According to hybrid DFT (HSE06), an O self-interstitial next to a substitutional Si impurity at the La site in A-type lanthana (ground-state structure at each charge state q) (remark: the pair may not be bound; not checked against measurements) has a lowest principal value of the elastic dipole (positive if it expands the crystal) (charge +1, Fermi level at the valence band top) of -3.3 eV, a middle principal value of the elastic dipole (positive if it expands the crystal) (charge +1, Fermi level at the valence band top) of 1.3 eV and a highest principal value of the elastic dipole (positive if it expands the crystal) (charge +1, Fermi level at the valence band top) of 15.2 eV.
At the DD-r²SCAN level, a H interstitial defect in monoclinic hafnia (ground-state structure at each charge state q) (remark: not checked against measurements) shows a lowest principal value of the elastic dipole (positive if it expands the crystal) (charge +1, Fermi level at the valence band top) of -2.6 eV, a middle principal value of the elastic dipole (positive if it expands the crystal) (charge +1, Fermi level at the valence band top) of 0.2 eV and a highest principal value of the elastic dipole (positive if it expands the crystal) (charge +1, Fermi level at the valence band top) of 5.4 eV.